Computed values

[ωB97M-V without VV10//ωB97X-D3(BJ)] gaseous iPr-amd, name: the neutral radical of the N,N'-diisopropylacetamidinato ligand (remark: not checked against measurements): average static electronic dipole polarizability = 18.3 Å³
[ωB97M-V without VV10//ωB97X-D3(BJ)] gaseous SnOBr2, name: dibromooxotin (remark: not checked against measurements): average static electronic dipole polarizability = 12.8 Å³
[ωB97M-V without VV10//ωB97X-D3(BJ)] gaseous Ca(O2CH)2, name: bis(formato)calcium (remark: not checked against measurements): average static electronic dipole polarizability = 8.33 Å³
[ωB97M-V without VV10//ωB97X-D3(BJ)] gaseous GaMe(CF3), name: methyl(trifluoromethyl)gallium (remark: not checked against measurements): average static electronic dipole polarizability = 9.51 Å³
[ωB97M-V without VV10//ωB97X-D3(BJ)] gaseous FeCp(SiH3)(CO)2, name: dicarbonyl(cyclopentadienyl)(silyl)iron (remark: not checked against measurements): average static electronic dipole polarizability = 19.8 Å³
[ωB97M-V without VV10//ωB97X-D3(BJ)] gaseous TaH3, name: tantalum trihydride (remark: not checked against measurements): average static electronic dipole polarizability = 8.15 Å³
[ωB97M-V without VV10//ωB97X-D3(BJ)] gaseous ZnCl(OtBu), name: (tert-butoxo)chlorozinc (remark: not checked against measurements): average static electronic dipole polarizability = 13.7 Å³
[ωB97M-V without VV10//ωB97X-D3(BJ)] gaseous AlMe(AsH3), name: (arsine)(methyl)aluminium (remark: not checked against measurements): average static electronic dipole polarizability = 14.9 Å³
[ωB97M-V without VV10//ωB97X-D3(BJ)] gaseous SbHCl, name: chlorohydridoantimony (remark: not checked against measurements): average static electronic dipole polarizability = 8.55 Å³
[ωB97M-V without VV10//ωB97X-D3(BJ)] gaseous LaHEt2, name: diethylhydridolanthanum (remark: not checked against measurements): average static electronic dipole polarizability = 16.4 Å³
[ωB97M-V without VV10//ωB97X-D3(BJ)] gaseous SiH2(PH3), name: dihydrido(phosphine)silicon (remark: not checked against measurements): average static electronic dipole polarizability = 10.3 Å³
[ωB97M-V without VV10//ωB97X-D3(BJ)] gaseous InH(OH), name: hydrido(hydroxo)indium (remark: not checked against measurements): average static electronic dipole polarizability = 7.46 Å³